Simulation summary

DFT (PBE) predicts that a 2D sheet of Al2ZnS4 (remark: without LO-TO splitting) has an ω_max(Γ) of 573 cm-1.
DFT (PBEsol) gives rutile-type PdF2 (P42/mnm) (remark: without LO-TO splitting) an ω_max(Γ) of 391 cm-1.
GFN1-xTB (tight binding) gives Ga2InAs3 (#119) ((001)-plane biaxial strain: +2.4%, cell clamped out of plane) (remark: without LO-TO splitting) an ω_max(Γ) of 219 cm-1.
DFT-LDA gives GeS (#160) ((0001) plane strained biaxially by -3%) (remark: without LO-TO splitting) an ω_max(Γ) of 160 cm-1.